Computed values

| Formula | Symmetry | System | experiment | Method | Remark | Result |
|---|---|---|---|---|---|---|
| rhombohedral BiFeO3 | R3c | tin atom occupying a bismuth lattice site, 1 in every 6 substituted | - | DFT (PBEsol) | - | theoretical largest energy gap near the Fermi level 0.318 eV; theoretical energy of the lowest unoccupied state relative to the highest occupied state 0.000 eV |
| GaBP2 | R3m | - | - | LAK | - | average electron effective mass 0.33 m_0 |
| MgCd3O4 (magnesium cadmium oxide) | Amm2 | (010) facet, 8.7 Å slab | - | PBE+D3(BJ) | doubtful: the gap is so narrow that the bands may be crossed or inverted | theoretical direct gap E_g,dir 0.026 eV |
| Co-Al-Bi compound Co2AlBi | P21 | (001) facet, 10.0 Å slab | - | DFT (PBEsol) | - | N(E) within ~0.2 eV of E_F 1.745 states/eV per atom |
| Mg3Cd3S5Se | P3m1 | neutral sulfur monovacancy (site 3 of 5), periodic cell with 36 atoms | - | DFT (PBEsol) | - | mean outward relaxation of the nearest neighbours around the defect -0.117 Å; maximum host-atom displacement Δr_max 1.143 Å |
| scheelite-type ZrSiO4 | - | (001) facet, 8.0 Å slab | - | DFT (PBE) | - | ionisation energy 7.37 eV |
| AlB2-type YB2 | P6/mmm | - | a = 3.3 Å (AlB2 type) | r2SCAN meta-GGA | - | unit-cell edge length a 3.300 Å; cell parameter along the c axis 3.865 Å |
| Si6CN7 | Pm | intermediate pair configuration | - | DFT (PBEsol) | - | unit-cell edge length a 7.697 Å; b lattice parameter 5.832 Å; cell parameter along the c axis 7.726 Å; shortest C–C distance 4.020 Å |
| RbW2O6 (rubidium tungsten oxide) | Fd-3m | - | - | DFT (PBEsol) | - | N(E) within ~0.4 eV of E_F 0.504 states/eV per atom |
| Pd3PtTe4 | P-3m1 | - | - | DFT (PBEsol) | - | N(E) within ~0.2 eV of E_F 0.499 states/eV per atom |
| ScInN2 | C2/m | (100) surface, 20.6 Å film | - | DFT (PBE) | - | ionisation energy 4.16 eV |
| Si3C2Ge | P3m1 | As substituting for Ge, 1 in 4 | - | PET-OMat-S (machine-learned potential) | - | ΔE_sub 1.09 eV |
| Ru-Fe-Ni compound RuFe2Ni | P4/mmm | (110) facet, 6.3 Å slab | - | DFT (PBE) | - | work function φ 4.85 eV |
| TaVSn2S8 | - | sheet | - | DFT (PBE) | doubtful: it includes the strain energy of another functional's geometry | enthalpy of mixing from the two-dimensional end members VSnS4 and TaSnS4 of the same structure type -15.90 meV/atom |
| CsTlI2Br | P4/mmm | - | - | DFT (PBE) | - | density 4.798 g/cc; average nearest-neighbour interatomic distance 3.299 Å; unit-cell edge length a 6.260 Å; cell parameter along the c axis 5.926 Å; average bond length from Br to its 2 closest atoms 2.963 Å; average bond length from I to its 2 closest atoms 3.130 Å |
| bcc Fe | Im-3m | - | ordered moment 2.2 μB (for Fe, polarized neutron diffraction) | DFT (PBEsol) | - | N(E) within ~0.2 eV of E_F 0.948 states/eV per atom; average Fermi velocity 4.168 10⁵ m/s; spin polarisation in the vicinity of the Fermi level 44.40 %; maximum local spin moment 2.071 μB |
| Bi2O2S | I4/mmm | (101) surface, 10.9 Å film | - | r2SCAN+D3(BJ) | doubtful: it includes the strain energy of another functional's geometry | specific surface energy 0.62 J m-2 |
| YSc3InN5 (yttrium scandium indium nitride) | I4mm | - | - | r2SCAN meta-GGA | - | harmonic mean of the directional hole effective masses 0.386 m_0; shear modulus (VRH average) 136.3 GPa; Young's modulus (Voigt–Reuss–Hill average) 331.0 GPa; stiffness matrix element C11 384.3 GPa; stiffness matrix element C12 75.96 GPa |
| Ga3PAs2 | Imm2 | (010) facet, 5.9 Å slab | - | SCAN | - | theoretical band gap E_g 0.59 eV |
| PtPdGeSi | P21/m | - | - | PET-MAD-S 1.6 (machine-learned potential) | without LO-TO splitting | ω_max(Γ) 350 1/cm |
| Pt4Ni4Ge3Si5 | Pm | copper atom occupying a nickel lattice site (next to 4 Pt and 6 Si), 1 in every 8 substituted | - | r2SCAN meta-GGA | doubtful: it includes the strain energy of another functional's geometry | ΔE_sub 1.19 eV |
| tetragonal rutile SnO2 | - | (110) facet, 16.8 Å slab | - | DFT (PBEsol) | - | average nearest-neighbour interatomic distance 2.042 Å; height difference between the highest and lowest nuclei in the film 16.24 Å; closest atom–atom distance 1.994 Å |
| In3Ga3Al2As8 | Pm | - | - | DFT (PBEsol) | doubtful: the gap is so narrow that the bands may be inverted | harmonic mean of the directional hole effective masses 0.060 m_0 |
| cubic K3Sb | Fm-3m | neutral antimony monovacancy, periodic cell with 32 atoms | K3Sb (cubic, Fm-3m): band gap 1.4 eV (p-type) | DFT (PBEsol) | - | theoretical largest energy gap near the Fermi level 0.243 eV; theoretical energy of the lowest unoccupied state relative to the highest occupied state 0.000 eV |
| ReMoS2Se2 | C2/m | antimony atom occupying a selenium lattice site (next to 1 Mo and 2 Re), 25% Sb substitution | - | PBE+D3(BJ) | - | unit-cell edge length a 25.88 Å; b lattice parameter 3.190 Å; cell parameter along the c axis 5.558 Å; average distance from the dopant site to its 3 nearest neighbors 2.745 Å; volume change per atom 2.898 % |
| Na2SrGeS4 | I-42m | - | - | DFT-LDA | - | harmonic mean of the directional hole effective masses 1.172 m_0 |
| orthorhombic PbO | - | gallium atom occupying a lead lattice site, 1 in every 16 substituted | - | r2SCAN+rVV10 | doubtful: the result may have an error that comes from the set-up or the analysis | maximum local spin moment 0.086 μB |
| In4N3Cl3 | Cm | (010) facet, 7.6 Å slab | - | r2SCAN+rVV10 | - | ionisation energy 5.66 eV |
| TiNb2TaC4 | P2/m | neutral Nb-on-Ti antisite, 32-atom cell | - | r2SCAN meta-GGA | - | mean outward relaxation of the nearest neighbours around the defect 0.023 Å; maximum host-atom displacement Δr_max 0.026 Å |
| A15 V3Si | Pm-3n | neutral silicon-on-vanadium antisite, in the silicon-rich limit, using a cell of 32 atoms | - | r2SCAN meta-GGA | doubtful: it includes the strain energy of another functional's geometry | E_f -0.74 eV |
| BaMnCoAs2 (barium manganese cobalt arsenide) | I-4m2 | - | - | SevenNet-l3i5 (machine-learned potential) | - | shear modulus (VRH average) 23.47 GPa; Young's modulus (Voigt–Reuss–Hill average) 60.68 GPa; stiffness matrix element C11 96.21 GPa; stiffness matrix element C12 23.50 GPa; stiffness matrix element C13 35.94 GPa; stiffness matrix element C33 61.12 GPa |
| ZrTiO4 (zirconium titanium oxide) | P21/m | (010) facet, 5.4 Å slab | - | DFT (PBEsol) | - | specific surface energy 1.10 J m-2 |